Computed values

| compound | system | theory | remark | band position (harmonic approximation) [cm⁻¹] |
|---|---|---|---|---|
| amorphous SiO2 with 4.1 OH per nm² | band of the Hf-N stretch of N bonded to two C and Hf (mixed with the N-C stretch of CH2 bonded to C and N; the 2nd highest in wavenumber of 3 such; one mode per cell) at the reacting site after the step O-H* + Hf(NEtMe)4 → O-Hf(NEtMe)3* + HNEtMe, 1.5 nm² cell | rev-vdW-DF2 | such values missed their lab check in r2SCAN+rVV10; one small patch, and a learned potential made the glass; the product may have lower forms | 517 |